Simulation summary

When orthorhombic ordered Ge0.125Si0.875 (Amm2) (at 1.5 gigapascals) is calculated with GFN1-xTB (tight binding), the V/N is 21.9 Å3/atom.